We ran r2SCAN+rVV10 on the etch step (*Si)GeH2(OH) + HF(g) + H2O(g) → *SiH + GeH2F(OH)(g) + H2O(g) (HF breaking the last Ge-Si back bond, with H2O as the proton's relay) on slab of Si(111) whose top-layer atoms are each capped with one H (1.15 nm² cell) (remark: the reference surface relaxed to a lower form; the saddle covers only part of the step) and found that its Ge-F distance at the transition state (a bond that the reaction forms) is 1.83 Å, its O-H distance at the transition state (a bond that the reaction forms) is 1.05 Å, its Si-H distance at the transition state (a bond that the reaction forms) is 2.80 Å, its F-H distance at the transition state (a bond that the reaction breaks) is 1.38 Å, its O-H distance at the transition state (a bond that the reaction breaks) is 0.99 Å and its Ge-Si distance at the transition state (a bond that the reaction breaks) is 3.37 Å.

When the etch step (*Ge)(*Si)(*SiH)GeF + HF(g) + H2O(g) → (*Ge)(*SiH)GeF2 + *SiH + H2O(g) (HF breaking the Ge-Si back bond, with H2O as the proton's relay) on Si0.5Ge0.5(100)-(2×1), with one H on each dimer atom (at the Ge that starts bonded to F at 1.77, Si at 2.40, Si at 2.47 and Ge at 2.44 Å, whose 2.40 Å bond breaks, 1.22 nm² cell) is calculated with r2SCAN+rVV10 (remark: one random arrangement of the alloy), the Ge-F distance at the transition state (a bond that the reaction forms) is 1.83 Å, the O-H distance at the transition state (a bond that the reaction forms) is 1.01 Å, the Si-H distance at the transition state (a bond that the reaction forms) is 1.85 Å, the F-H distance at the transition state (a bond that the reaction breaks) is 1.51 Å, the O-H distance at the transition state (a bond that the reaction breaks) is 1.20 Å and the Ge-Si distance at the transition state (a bond that the reaction breaks) is 3.11 Å.